Computed values

amorphous 1:1:4 indium-gallium-zinc oxide, Zn atom (bonded to 5 O; to 4 O without the defect; 2.35 Å from the defect) at interstitial H (charge +1; as a hydroxyl; nearest metals Zn at 2.3 Å, Ga at 2.4 Å, Ga at 2.7 Å, Zn at 2.8 Å and Zn at 3.2 Å) / r²SCAN (remark: such values missed their lab check; a learned potential made the glass; includes a lasting rearrangement of the glass) / C_Q (e²qQ/h) of ⁶⁷Zn: -9.0 MHz / quadrupolar asymmetry: 0.30
H interstitial in amorphous InGaZnO4 (cooling rate 3 K/ps), average over sites / HISS (remark: a learned potential made the glass; not checked against measurements) / lowest single-hop barrier for proton transfer to another O, charge +1: 0.72 eV
gas-phase silylation Al(CH3CH(CH3)O)(CH3)2 + Si2H6 → Al(CH3CH(CH3)O)(SiH3)(CH3) + SiH3CH3 / ωB97M-V//ωB97X-D3(BJ) (remark: not checked against measurements) / enthalpy of activation at 298 K (singlet pathway, from separated reactants): 142.2 kJ mol⁻¹
(101) face of alpha-cristobalite SiO2 carrying 4.9 hydroxyls per square nanometre as single silanols, F atom (in FXe; bonded to Xe) of reacted XeF2 (split into FHOXe (with OH from the slab, with no bond to the surface) and F (on Si)), surface coverage 0.61 nm⁻² / HSE06 ΔSCF on r2SCAN+rVV10 geometries (remark: its lab check passed, but had no case like this; other products may be lower) / F 1s core ionization energy (relative to the vacuum level of the surface with no adsorbate, calibrated using one experimental peak): 689.49 eV
aqueous conversion of [Sb(C4H4O6)(OH)(H2O)] (seesaw, singlet, ligand bound by 1 alcohol O and 1 carboxyl O, protonated at alcohol O and carboxyl O) to [Sb(C4H3O6)(H2O)] (seesaw, singlet, ligand bound by 2 alcohol O and 1 carboxyl O, protonated at carboxyl O), balanced by liquid water; ligand, in any protonation state: L-tartrate / LC-ωPBE-D3(BJ)/SMD//B3LYP-D4 with no outer waters (remark: not checked against measurements) / change in standard Gibbs free energy at 25 °C: 7.4 kJ mol⁻¹
the Σ19 (331)[1-10] symmetric tilt grain boundary in fcc Ag / RPBE (remark: not checked against measurements) / W_sep (work of separation): 0.91 J m-2
Al3Sc (Pm-3m), free-standing 0.65 nm diameter [100] nanowire, 8 atoms per repeat, as Al6Sc2 / RPBE on rescaled r2SCAN geometries / density of states at the Fermi level: 0.761 states/(eV atom)
freestanding (111)-oriented HfO2 thin film 8 cation layers thick, cut from the ferroelectric orthorhombic Pca2_1 phase, P ∥ c, 4 H2O(ads) per face, 45 Å² cell / r2SCAN+rVV10 (remark: not checked against measurements) / average bond length of OH coordinated to 2 cations on the positively polarized surface: 2.17 Å / mean q_Bader of OH bound to 2 cations (P+ surface): -0.70 e / average bond length of OH coordinated to 3 cations on the positively polarized surface: 2.28 Å / mean q_Bader of OH bound to 3 cations (P+ surface): -0.69 e / average M–H2O bond length for H2O attached to 1 metal center at the P+ surface: 2.41 Å / mean q_Bader of H2O bound to 1 cation (P+ surface): -0.01 e
TiI3 adsorbed on Si/Ti-terminated C54-TiSi2(131) (axes a < b < c) / rev-vdW-DF2 (remark: this method missed its lab check) / adsorption energy, with more negative values meaning stronger binding: -4.66 eV / energy of formation from Ti(s), HI(g) and H2(g): -7.05 eV
(10-14) facet of MgCl2, ligand transfer Cl* + Hhfac → hfac* + HCl, which hands hfac to a top Mg atom (originally bonded to 5 Cl), surface unit cell of 1.56 nm² / r2SCAN+rVV10 / length of the newly formed O-Mg bond in the product: 2.24 Å
a shorted capacitor of polar (Pca21) Hf0.5Zr0.5O2 (001) between W(110) electrodes, 8 cation planes thick, ordered alloy, bcc W strained to fit the film, abrupt single-domain model, polarization counted from cubic fluorite, with 1/2 O removed and 1/2 N added for each outermost cation at its top interface, polarized away from the top interface, at the interface that the polarization points toward / r2SCAN+rVV10 (remark: not checked against measurements) / interfacial O–W contact density (O in the film, W in the electrode): 8.8 per nm² / length of the shortest contact between oxygen in the film and tungsten in the electrode: 2.02 Å / average O(film)–W(electrode) bond length: 2.09 Å / interfacial Zr–W contact density (Zr in the film, W in the electrode): 15.1 per nm² / length of the shortest contact between zirconium in the film and tungsten in the electrode: 2.82 Å / average Zr(film)–W(electrode) bond length: 3.26 Å
fluorinated (010)-oriented beta-phase Ga2O3, fluorine areal density 11.6×10¹⁴ cm⁻², reaction Ga* + 3 F* + 3 Si(CH3)3(OCH3)(g) → Ga vacancy + Ga(OCH3)3(g) + 3 SiF(CH3)3(g) at a top Ga atom (originally bonded to 3 F and 2 O), surface unit cell of 1.37 nm² / r2SCAN+rVV10 (remark: this method missed its lab check on which materials etch; the surface is metastable, as it has a lower form) / net reaction energy per atom removed: 4.14 eV
gaseous BeS, name: beryllium monosulfide / ωB97M-V without VV10//ωB97X-D3(BJ) / μ: 5.63 D
diamond cubic silicon (Fd-3m, #227), yttrium on a lattice site (Y_Si), N↑ − N↓ equivalent to 0 μB at q = +1 and 1 μB at q = 0 / HISS (remark: this method missed its lab check) / charge-state transition level (+/0) referenced to the VBM: 0.34 eV / donor ionization energy (+/0): 1.08 eV
W on Se's site beside a vacancy of Se in the same plane in free-standing monolayer 2H-WSe2 / rev-vdW-DF2 (remark: not checked against measurements) / formation energy when neutral (from bcc W and solid Se): 7.84 eV / zero-charge formation energy in W-rich growth conditions: 6.35 eV / zero-charge formation energy in Se-rich growth conditions: 9.32 eV
amorphous 1:3:2 indium-gallium-zinc oxide, O atom (bonded to 1 In, 2 Ga and 1 Zn; 3.68 Å from the defect) at interstitial H (charge +1; as a hydroxyl; nearest metals Ga at 2.3 Å, Zn at 2.7 Å, In at 2.7 Å, Ga at 2.9 Å and In at 2.9 Å) / r²SCAN (remark: such values missed their lab check; a learned potential made the glass) / ¹⁷O quadrupole coupling constant (C_Q): -3.26 MHz / quadrupolar asymmetry: 0.77
amorphous In-Ga-Zn oxide (In:Ga:Zn = 3:1:2), O atom (bonded to 1 In, 1 Ga and 2 Zn; 3.91 Å from the defect) at an O vacancy holding two H (charge 0; as two H on metals; the missing O was bonded to 4 In; nearest metals In at 1.9 Å, In at 2.2 Å, In at 2.4 Å, In at 2.4 Å and Ga at 3.4 Å) / HSE06 on r2SCAN geometries (remark: such values missed their lab check; a learned potential made the glass) / ¹⁷O quadrupole coupling constant (C_Q): -2.75 MHz
the gas-phase ion-pair formation e⁻ + Si(nBu)F3 → Si(nBu)F2⁺ + F⁻ + e⁻ / ωB97M-V//ωB97X-D3(BJ) (remark: not checked against measurements) / 0 K thermochemical limit for the reaction: 10.58 eV
Hf(NMe2)4 adsorbed on bare AlN(10-10), associative (non-dissociative) adsorption at 0.59 nm⁻² / r2SCAN+rVV10 (remark: partly dissociated, with a bond stretched by over 18%) / shortest Hf-N bond length between adsorbate and surface: 2.24 Å / shortest N-Al bond length between adsorbate and surface: 1.93 Å / largest Hf-N bond length change, adsorbed minus free molecule: 0.468 Å / largest C-N bond length change, adsorbed minus free molecule: 0.043 Å / largest C-H bond length change, adsorbed minus free molecule: -0.020 Å
ruthenium thermal ALD on the Ru(0001) surface by alternating Ru(CO)5 and O3 pulses, doses: 10 Pa for 2 s then 100 Pa for 10 s, with 5 s purges / a mean-field microkinetic model on optB88-vdW//rev-vdW-DF2 (worse than guessing on published processes) (remark: this model missed its lab check; the model has no sink for the precursor's carbon, so any that stays limits growth; unlimited, CVD-like growth from an endless supply of gas, with solid C favoured) / net per-cycle Ru growth at 200 °C: 5600 atoms/nm² / net per-cycle Ru growth at 300 °C: 140000 atoms/nm² / net per-cycle Ru growth at 400 °C: 130000 atoms/nm²
the gas-phase dissociation Bi(OMe)2 → Bi(OMe) + OCH3 / r2SCAN-D4//ωB97X-D3(BJ) (remark: not checked against measurements) / D_0: 2.07 eV
SiH2Cl2 on unpassivated, bare Cu(111), associative (non-dissociative) adsorption at 1.14 nm⁻² / r2SCAN+rVV10 / substrate deformation energy E_def,sub: 0.05 eV / adsorbate deformation energy: 1.50 eV / E_int between the deformed adsorbate and surface: -2.32 eV / nonlocal correlation contribution to the adsorption energy (dispersion): -0.41 eV / ΔZPVE upon adsorption: -0.06 eV / harmonic wavenumber of the highest-frequency adsorbate mode: 1490 cm⁻¹
bare TiN(100), C atom (in C5H9O2; bonded to 3 H and C; one of 3 alike) of reacted tBuCOOH (split into C5H9O2 (on Ti) and H (on Ti)), coverage 0.86 per nm² / PBEsol ΔSCF on r2SCAN+rVV10 geometries (remark: its lab check passed, but had no case like this; other products may be lower; the hole is probably overscreened in this small cell; a charge-transfer final state, so the main line may lie higher) / E_B(C 1s) (E_F = 0, calibrated to one experimental line): 285.63 eV
Ti-doped polar orthorhombic ZrO2 (Pca2₁) with Ti on 6.25% of cation sites, ε_biax = +3%, (111) film, one Zr30Ti2O64 SQS, monodomain, axes: 1 long, 3 along P (P = 0 in fluorite) / r2SCAN+rVV10 (remark: not checked against measurements; the polar phase is strongly distorted) / stress-form piezoelectric constant (e33): -2.88 C/m2 / stress-form piezoelectric constant (e31): -4.54 C/m2 / stress-form piezoelectric constant (e32): -3.73 C/m2 / stress-form piezoelectric constant (e15): -0.47 C/m2 / stress-form piezoelectric constant (e24): 1.03 C/m2
wurtzite gallium(III) nitride, copper substitutional on gallium (Cu_Ga), N↑ − N↓ equivalent to 1 μB at q = -1 and 0 μB at q = -2 / HISS (remark: such values missed their lab check) / emission FWHM at 0 K for hole capture in charge state -2: 0.47 eV
adsorbed F atom on the bare (100) surface of MgO, coverage of 0.71 nm⁻² / r2SCAN+rVV10 / shortest F-Mg bond length between adsorbate and surface: 2.06 Å
gaseous MoCl2I, name: dichloroiodomolybdenum / ωB97M-V//ωB97X-D3(BJ) / ground-state spin multiplicity (2S + 1): 4
N2_ad → 2 N_ad on Ir(111) with a preadsorbed F layer of 13.6 atoms nm⁻², 1.03 nm² surface supercell / r2SCAN+rVV10//rev-vdW-DF2 (remark: the same calculation in rev-vdW-DF2 missed its lab check on clean surfaces' barriers; the barrier may be too high, as the path starts above the reactants' lowest state) / E_a from the adsorbed reactant: 4.05 eV / reverse reaction barrier with respect to separately adsorbed products: 1.31 eV / transition-state energy relative to the gas-phase reactant: 2.77 eV / change in transition-state energy from the clean surface, with both energies relative to the gas: 0.97 eV
Si–Cl cleavage through HF-assisted water attack on SiCl2(OH)-Cl in aqueous solution, associative attack at 1 molar etchant, with 3 more water molecules included explicitly / r2SCAN-D4/SMD//B3LYP-D4 (remark: this method missed its lab check) / reactant-complex free energy at 25 °C, referenced to the free reactants: 12.7 kJ mol⁻¹ / ΔG_TS1 referenced to the separate reactants (Si–O bond making and H transfer, T = 25 °C): 43.7 kJ mol⁻¹ / G_rel of the 1st intermediate (adduct, T = 25 °C, referenced to separated reactants): 27.1 kJ mol⁻¹ / ΔG(TS2, 2 H transfers) vs. separated reactants at 25 °C: 23.6 kJ mol⁻¹ / ΔG(IM2) relative to isolated reactants (adduct, T = 25 °C): 10.7 kJ mol⁻¹ / Gibbs energy of the third activated complex (breaking of the Si-Cl bond and transfer of H) minus that of the separated reactants at 25 °C: 24.0 kJ mol⁻¹
single gas-phase pair of neutral Mo and Te atoms, lowest-energy electronic solution found, head-on encounter, energy as E_CM / scalar-relativistic LDA (remark: not checked against measurements) / closest-approach distance at 1000 eV: 0.705 Å / closest-approach distance at 3000 eV: 0.506 Å
solution equilibrium [Ru(C2H8N2)(H2O)4]^3+ + C2H8N2 <=> [Ru(C2H8N2)2(H2O)2]^3+ + 2 H2O with water as the solvent, ligand, in any protonation state: ethylenediamine / PBE0-D3(BJ)/SMD//B3LYP-D4 with 12 explicit outer waters (remark: the same calculation in ωB97M-V/SMD missed its lab check; the method's mean absolute error on like measurements is 2.2 log units; a structure keeps a stray imaginary mode) / log10 of the stability constant at 25 °C: 17.7
amorphous TiO2 with 4.1 OH per 100 Å² of surface, reaction MoO2(acac)2 → MoO2(acac)* + acac* (MoO2(acac)2 = bis(acetylacetonato)dioxomolybdenum), 1.46 nm² surface unit cell / HSE06-D3(BJ)//r2SCAN+rVV10 (remark: r2SCAN+rVV10 missed its lab check on barriers; a higher saddle may lie on the way; an unconfirmed saddle; one patch of a glass that a learned potential made) / TS energy relative to separated reactants: -1.15 eV